Calculated properties

formula, symmetry, case, functional, remark, result
GeSi2N4, P21/m, "(010) surface, 7.4 Å film", HSE06@PBE, -, E_vac − E_VBM 6.73 eV
cubic Laves phase ZrMo2, -, "neutral V_Zr, 24 atoms per supercell", vdW-DF-cx, -, density of states within about 0.4 eV of the Fermi energy 0.873 states/eV per atom
spinel CoCr2O4, Fd-3m, "neutral Cr-on-Co antisite, 28-atom cell", GGA-PBEsol, -, total magnetic moment per cell 35.1 Bohr magnetons; highest spin magnetic moment among all atomic sites 3.173 Bohr magnetons
MnFeCo2, #99, -, SevenNet-0 (machine-learned potential), -, frequency of the lowest Γ-point optical mode (negative values denote imaginary frequencies) 126.0 cm-1
Al2B4P3N3, C2, -, RPBE, doubtful: it includes the strain energy of another functional's geometry, mixing enthalpy with respect to I-4m2 AlB2N3 and I-4m2 AlB2P3 420.7 meV atom⁻¹
ordered Zn0.75Hg0.25S0.5Te0.5, #156, -, SevenNet-0 (machine-learned potential), -, formation energy per atom -0.46 eV per atom
BaPbBiSbS6, Cm, -, PET-MAD-S 1.6 (machine-learned potential), doubtful: the cell and its end members may not have kept one structure, mixing enthalpy with respect to C2/m Ba2BiSbS6 and C2/m Pb2BiSbS6 0.195 meV atom⁻¹
ordered Sn0.5Ge0.5O2, #65, "(1 0 0) surface, film thickness 12.9 Å", GGA-PBE, -, E_vac − E_VBM 7.95 eV
BeSnP2, I-42d, "(110) surface, 7.6 Å film", HSE06@PBE, -, theoretical Eg (direct) 1.670 eV
TaSTe, #187, "N_S, with 25% nitrogen", PBE+SOC, -, density of states within about 0.4 eV of the Fermi energy 0.652 states/eV per atom
beta-Co, -, "Ni_Co, with 3.7% nickel", GGA-PBEsol, -, density of states within about 0.4 eV of the Fermi energy 1.146 states/eV per atom; electron spin polarization in an energy window around EF -60.94 %; total magnetic moment per cell 42.4 Bohr magnetons; highest spin magnetic moment among all atomic sites 1.614 Bohr magnetons
InCu3O2, #166, "(0001) surface, film thickness 9.8 Å", RPBE, -, CBM depth below vacuum 4.12 eV